Simulation summary

LuMgAl [P-62m]
functional: DFT-r2SCAN
net magnetization: 0.0 μB per atom

Hg1 Li2 O4 Pd2 [C2/m, monoclinic]
functional: DFT-r2SCAN
mass per unit volume: 7.11 g cm⁻³
energy above the lowest-energy combination of other phases: 91 meV atom⁻¹
cohesive energy per atom: 3.59 eV atom⁻¹

F1 K1 O2 Ti1 [Pmma, orthorhombic]
functional: DFT-HSE06
calculated smallest direct gap: 3.76 eV

Ag1 H2 Li3 [P3̄m1, trigonal]
functional: vdW-DF3-opt2
E_form: -0.3 eV atom⁻¹

As1 B1 H4 [Amm2, orthorhombic]
functional: r²SCAN+rVV10
mass per unit volume: 2.31 g cm⁻³
energy above the lowest-energy combination of other phases: 14 meV atom⁻¹
cohesive energy per atom: 3.15 eV atom⁻¹

RbAs4O6Br [P6/mmm]
functional: the Bethe-Salpeter equation (on r²SCAN's bands)
E_b^BSE (lowest singlet exciton): 0.739 eV
splitting between the lowest singlet and the lowest bright exciton: 0.000 meV
energy of the first non-dark singlet exciton relative to the lowest singlet: 0.000 meV
total oscillator strength per unit volume of the lowest-energy bright exciton: 6.42 per nm³
first bright exciton's oscillator strength in its most strongly absorbed polarisation: 9.6 per nm³
E(S_1) − E(T_1): 451.6 meV

chalcopyrite lithium indium telluride
functional: DD-RSH-CAM with spin-orbit coupling
calculated electronic band gap: 2.4 eV
experiment: band gap = 1.5 eV (tetragonal, direct)

At1 H1 O3 [P2₁2₁2₁, orthorhombic]
functional: r²SCAN+D4
calculated electronic band gap: 3.1 eV

Mo1 Na1 O3 [Pnma, orthorhombic]
functional: r²SCAN, from the optical spectrum
intraband plasma frequency: 5.13 eV

C1 K1 O1 [I4/mmm, tetragonal]
functional: DFT-r2SCAN
remark: without LO-TO splitting
highest optical phonon frequency at Γ: 2289 cm⁻¹

Ba1 Hg1 S1 Te1 [Cmc2₁, orthorhombic]
functional: G0W0@r²SCAN (with r²SCAN's spin-orbit coupling added)
calculated lowest direct energy gap at the G0W0 level including spin–orbit interaction: 1.57 eV
calculated G0W0+SOC direct–fundamental gap difference: 0.00 eV

LiAlF4 [Cccm]
functional: r²SCAN+rVV10
atomic volume: 12 Å^3/atom